Calculated properties

| formula | space group | experiment | functional | result |
|---|---|---|---|---|
| Cs2CdBr | Cmcm | - | PBEsol | DOS within ~0.4 eV of EF 0.412 states/eV per atom; polycrystalline shear modulus in the Voigt-Reuss-Hill approximation 3.84 GPa; isotropic Young's modulus in the Voigt–Reuss–Hill (VRH) scheme 9.93 GPa; highest Gamma-point phonon wavenumber of the calculated cell 124.6 1/cm; ν (Hill average) 0.292; isotropic aggregate VP 1.851 km s⁻¹ |
| Sc2MoZn | P4/mmm | - | HSE06 | DOS within ~0.2 eV of EF 1.009 states/eV per atom; mean Fermi velocity ⟨vF⟩ 4.025 10⁵ m/s |
| TiWSi2 | Pmn21 | - | PBEsol | compression modulus 190 GPa |
| In3GaPAs3 | P3m1 | - | HSE06 | computed minimum direct band gap 0.516 eV |
| TaNbMoRh | P4mm | - | optB88-vdW | DOS within ~0.2 eV of EF 0.772 states/eV per atom; mean Fermi velocity ⟨vF⟩ 3.862 10⁵ m/s |
| ordered Ga0.5Al0.5N | P4/nmm | Ga0.5Al0.5N (alloy, wurtzite, P63mc): hole mobility 2.7 cm²/(V s) (film, 2.2e+17 carriers per cm³, p-type, Mg-doped, on AlN/sapphire template) | PBEsol on HSE06 bands+SOC | μh,ab (300 K) 122.2 cm2/V·s; c-axis μp at 300 K 150.9 cm2/V·s; ⟨μh⟩ in the strained plane (300 K) 122.2 cm2/V·s; hole mobility perpendicular to the strained plane at 300 K 150.9 cm2/V·s |
| Al2Ga4As3Sb3 | P3m1 | - | HSE06 | computed energy gap 0.5 eV |
| Mg6ZnO7 | I4/mmm | - | r2SCAN | ΔEf -2.8 eV atom⁻¹ |